Formula, Symmetry, System, Theory, Result
BaIrRhP2, "I-4m2, tetragonal", -, PBEsol, basal-plane resistivity scaling figure of merit (ρ_0λ) 14.39 10⁻¹⁶ Ω m²; Voigt-Reuss-Hill Poisson ratio ν_VRH 0.273; longitudinal sound velocity v_l (polycrystalline) 4.602 km/s; transverse sound velocity v_t of the polycrystalline aggregate 2.572 km/s; Debye temperature derived from elastic moduli 318.0 K
RuPd, "P4/nmm, tetragonal", -, r2SCAN, basal-plane resistivity scaling figure of merit (ρ_0λ) 4.186 10⁻¹⁶ Ω m²; c-axis resistivity scaling figure of merit (ρ_0λ) 10.75 10⁻¹⁶ Ω m²
PdCu, "P-6m2, hexagonal", -, r2SCAN, basal-plane resistivity scaling figure of merit (ρ_0λ) 7.266 10⁻¹⁶ Ω m²; c-axis resistivity scaling figure of merit (ρ_0λ) 11.75 10⁻¹⁶ Ω m²
Hf2WIn, "P4/mmm, tetragonal", -, r2SCAN, basal-plane resistivity scaling figure of merit (ρ_0λ) 15.32 10⁻¹⁶ Ω m²; c-axis resistivity scaling figure of merit (ρ_0λ) 19.34 10⁻¹⁶ Ω m²
PdAu, "R-3m, rhombohedral", -, PBEsol, basal-plane resistivity scaling figure of merit (ρ_0λ) 7.827 10⁻¹⁶ Ω m²; c-axis resistivity scaling figure of merit (ρ_0λ) 12.55 10⁻¹⁶ Ω m²
CaAg3B, "P-6m2, hexagonal", -, PBEsol, basal-plane resistivity scaling figure of merit (ρ_0λ) 19.98 10⁻¹⁶ Ω m²; c-axis resistivity scaling figure of merit (ρ_0λ) 7.310 10⁻¹⁶ Ω m²; Voigt-Reuss-Hill Poisson ratio ν_VRH 0.370; longitudinal sound velocity v_l (polycrystalline) 4.013 km/s; transverse sound velocity v_t of the polycrystalline aggregate 1.824 km/s; Debye temperature derived from elastic moduli 234.5 K
MgLaPd2Ge, "I-4m2, tetragonal", -, PBEsol, basal-plane resistivity scaling figure of merit (ρ_0λ) 10.37 10⁻¹⁶ Ω m²; c-axis resistivity scaling figure of merit (ρ_0λ) 27.01 10⁻¹⁶ Ω m²; Voigt-Reuss-Hill Poisson ratio ν_VRH 0.440; longitudinal sound velocity v_l (polycrystalline) 3.883 km/s; transverse sound velocity v_t of the polycrystalline aggregate 1.268 km/s; Debye temperature derived from elastic moduli 158.5 K
MgTa2Sn, P4/mmm, on the lattice of MgZr2Sn, PBEsol, basal-plane resistivity scaling figure of merit (ρ_0λ) 20.36 10⁻¹⁶ Ω m²; c-axis resistivity scaling figure of merit (ρ_0λ) 13.61 10⁻¹⁶ Ω m²
SrCaZn2Si2, "P-3m1, trigonal", -, PBEsol, basal-plane resistivity scaling figure of merit (ρ_0λ) 51.39 10⁻¹⁶ Ω m²; c-axis resistivity scaling figure of merit (ρ_0λ) 83.09 10⁻¹⁶ Ω m²; Voigt-Reuss-Hill Poisson ratio ν_VRH 0.193; longitudinal sound velocity v_l (polycrystalline) 5.366 km/s; transverse sound velocity v_t of the polycrystalline aggregate 3.309 km/s; Debye temperature derived from elastic moduli 389.7 K
Ta3AsP2, "P-6m2, hexagonal", -, PBEsol, basal-plane resistivity scaling figure of merit (ρ_0λ) 58.28 10⁻¹⁶ Ω m²; c-axis resistivity scaling figure of merit (ρ_0λ) 45.06 10⁻¹⁶ Ω m²; Voigt-Reuss-Hill Poisson ratio ν_VRH 0.243; longitudinal sound velocity v_l (polycrystalline) 5.650 km/s; transverse sound velocity v_t of the polycrystalline aggregate 3.291 km/s; Debye temperature derived from elastic moduli 431.7 K
Ti2NbSb, "P4/mmm, tetragonal", -, r2SCAN, basal-plane resistivity scaling figure of merit (ρ_0λ) 14.69 10⁻¹⁶ Ω m²; c-axis resistivity scaling figure of merit (ρ_0λ) 11.43 10⁻¹⁶ Ω m²
Sc5In, "P-62m, hexagonal", -, PBEsol, basal-plane resistivity scaling figure of merit (ρ_0λ) 29.71 10⁻¹⁶ Ω m²; c-axis resistivity scaling figure of merit (ρ_0λ) 9.483 10⁻¹⁶ Ω m²; Voigt-Reuss-Hill Poisson ratio ν_VRH 0.283; longitudinal sound velocity v_l (polycrystalline) 5.033 km/s; transverse sound velocity v_t of the polycrystalline aggregate 2.766 km/s; Debye temperature derived from elastic moduli 323.1 K